Simulation summary

strontium platinum germanide (SrPt₂Ge) in P6₃/mmc
functional: PET-MAD-S 1.6 (machine-learned potential)
volume per atom: 22.1 Å³/atom

Sc2InN3 in C2/c, (010) surface, 4.8 Å film
functional: GAM
remark: doubtful: it includes the strain energy of another functional's geometry
surface energy per unit area: 1.84 J/m²

NaMgAsO4 in I-4, Mo substituting for As, 1 in 5
functional: Hartree-Fock
net spin magnetization integrated over the cell: 1 μB

Bi₃Br₂NaO₄ in Amm2, (110) facet, 3.9 Å thin film
functional: HISS
VBM depth below vacuum: 6.73 eV

Hf₃WAl₈ intermetallic in Cm, neutral hafnium vacancy defect (next to 12 Al, 1 Hf and 3 W), 36-atom simulation cell
functional: PBEsol
near-Fermi-level density of states (DOS, window half-width ≈ 0.4 eV): 0.387 states/eV per atom

stibnite S₃Sb₂ in Pnma, arsenic at the antimony position (3-fold site), substitution level 1/16
functional: HSE06+D3(BJ)
substitutional energy: 0.51 eV

zirconium palladium arsenide (ZrPd₇As₂) in I4/mmm
functional: PBEsol
volume per atom: 16.1 Å³/atom

barium calcium iridium oxide (Ba₃CaIr₂O₉) in P-3m1, neutral oxygen vacancy defect (next to 1 Ir), 30-atom simulation cell
functional: HSE06
DOS spin polarization near EF: -97.94 %
net spin magnetization integrated over the cell: 8 μB
largest local spin magnetic moment μ_spin: 1.222 μB

ScGaN2 in Cm
functional: PBEsol
volume per atom: 12.3 Å³/atom

francium nickel sulfide (Fr₂Ni₃S₄) in Fmmm, neutral nickel vacancy defect (site 1 of 2), pure-element reservoirs, 36-atom supercell
functional: r²SCAN+rVV10
formation energy E_f: 2.34 eV

In4PAs3 in Pmn21, (100) surface, 6.4 Å film
functional: HSE06
calculated band gap: 1.08 eV

Pd₈AuIn₂ intermetallic in Immm, (001) facet, 12.0 Å thin film
functional: HSE06
E_vac − EF: 4.69 eV

MnNi₃ intermetallic in I4/mmm
functional: BEEF-vdW
remark: not the ground state
near-Fermi-level density of states (DOS, window half-width ≈ 0.2 eV): 1.548 states/eV per atom
mean magnitude of the group velocity on the Fermi surface: 1.618 10⁵ m/s
DOS spin polarization near EF: -8.13 %
largest local spin magnetic moment μ_spin: 3.030 μB
expt.: MnNi3 (Pm-3m): ordered moment 3.18 μB (powder, for Mn, ordered, W = 0.905, neutron diffraction)

molybdenum manganese aluminum carbide (Mo₃MnAl₂C₂) in P3m1
functional: PBEsol
formation energy: -0.22 eV per atom

cadmium mercury zinc sulfide (Cd₃HgZnS₅) in P1, neutral zinc on the cadmium site (site 1 of 3), pure-element reservoirs, 30-atom supercell
functional: r²SCAN+D3(BJ)+SOC
remark: doubtful: it includes the strain energy of another functional's geometry
formation energy E_f: -0.17 eV

barium magnesium iron hydride (BaMg₂FeH₈) in P-3m1, (10-10) facet, 7.8 Å thin film
functional: HSE06
calculated band gap: 3.67 eV